ZrAl3 (space group I4/mmm), (101) surface, D023 structure, 15.6 Å slab, relaxed in the 1×1 cell, cut between atomic planes 0.49 Å apart, with Al outermost on both sides, on one of the slab's two faces, for the Al atom 0.56 Å below the outermost atom by r²SCAN → outward relaxation relative to the bulk-terminated position -0.04 Å, lateral displacement relative to the bulk-terminated position 0.21 Å, QTAIM atomic charge -0.14 e, shortest Al-Al interatomic distance 2.8 Å
a-In–Ga–Zn–O with cation ratio In:Ga:Zn = 3:1:2, O atom (bonded to 3 In and 1 Zn; 3.17 Å from the defect) at an O vacancy holding one H (charge +1; as H on metal; the missing O was bonded to 1 In and 2 Zn; nearest metals Zn at 1.9 Å, Zn at 2.0 Å, In at 2.1 Å, In at 3.3 Å and Ga at 3.4 Å) by r²SCAN (remark: such values missed their lab check; a learned potential made the glass) → NQCC C_Q for ¹⁷O 2.33 MHz, electric field gradient asymmetry parameter 0.45
aqueous oxidation of the Si-H bond of Si(CH3)3-H (a cluster model of hydrogen-rich SiC or SiCO) by HO2⁻, 3 further explicit waters, etchant at 1 mol/L, a second alternative to the lowest path found, multistep oxidation by LC-ωPBE-D3(BJ)/SMD//B3LYP-D4 (remark: this method missed its lab check) → Δ‡G at 25 °C (greatest increase from the reactants or any preceding local minimum) 137.6 kJ/mol
ordered Hf$_{0.5}$Zr$_{0.5}$O$_{2}$ (space group #7), fluorine-lanthanum pair (F$_{O}$–La$_{Zr}$), polar orthorhombic, layer-by-layer Hf/Zr ordering on (001), defect charge 0, O site (nearest neighbors: 2 Zr at 2.04–2.16 Å, 1 Hf at 2.13 Å) by r²SCAN (remark: such values missed their lab check) → initial-state O 1s BE shift vs. pristine bulk (one atom, 2.4 Å from defect center) -0.21 eV, initial-state ΔE$_{B}$(O 1s), defective minus perfect crystal, for a single atom 2.6 Å from the defect centre (lower signed value of 2 site types there) -0.13 eV, initial-state O 1s core-level binding energy shift relative to the pristine crystal for an atom 2.6 Å from the defect center (higher value of 2 inequivalent site types at that distance) 0.17 eV, initial-state O 1s BE shift vs. pristine bulk (one atom, 2.7 Å from defect center) -0.24 eV, initial-state ΔE$_{B}$(O 1s), defective minus perfect crystal, for a single atom 3.0 Å from the defect centre (lower signed value of 2 site types there) -0.21 eV, oxygen 1s initial-state chemical shift in binding energy, referenced to the perfect lattice and averaged over the 2 atoms in the higher-valued of 2 distinct sets lying 3.0 Å from the centre of the defect 0.06 eV
α-cristobalite SiO$_{2}$(101) with a single-silanol surface concentration of 4.9 × 10¹⁴ cm⁻², reaction O-SiHCl2* + H2 → O-SiH2Cl* + HCl (co-reactant's ligand exchange; following O-H* + SiHCl3 → O-SiHCl2* + HCl; the grafted Si is bonded to one O of the surface), A$_{cell}$ = 1.63 nm² by HSE06-D3(BJ)//r2SCAN+rVV10 (remark: r2SCAN+rVV10 missed its lab check on barriers) → energy barrier relative to the adsorbed reactants 2.05 eV, transition-state energy relative to the separated reactants 1.97 eV, activation barrier for the reverse reaction, starting from the adsorbed products 1.20 eV
rutile TiO$_{2}$ codoped with 4 Mg_Ti and 8 Sb_Ti per 12 f.u., stress-free P42/mnm cell, most stable ordering found, in the frame of the ideal rutile cell with a ≤ b by r2SCAN+rVV10 (remark: not checked against measurements) → length of lattice vector a 4.656 Å, cell length b 4.656 Å, lattice parameter c 3.087 Å, volume per f.u. 33.45 Å³
aqueous Al(OH)$_{2}$(H$_{2}$O)-NHAl(OH)$_{2}$(H$_{2}$O) + HBr reaction (Al–N cleavage, AlN cluster model), 3 extra explicit H2O, preassociated etchant at 1 mol/L, alternative to the lowest path found, direct route, no adduct by r2SCAN-D4/SMD//B3LYP-D4 (remark: this method missed its lab check; the metal has fewer neighbors than in many solids, so may react far more easily than its film; the metal may hold too few waters; ωB97M-V's barriers on metals are below measured ones; forms with a further bridge, which can be much lower, were left out) → Δ‡G at 25 °C (greatest increase from the reactants or any preceding local minimum) 76.0 kJ/mol
bilayer of H-MoSTe (S-Mo-Te from the bottom) on H-MoSTe (Te-Mo-S from the bottom) in AbA CbC stacking, stacking order: bottom → top, anions: uppercase by HSE06 on r2SCAN+rVV10 geometries (remark: not checked against measurements) → calculated bandgap energy 0.69 eV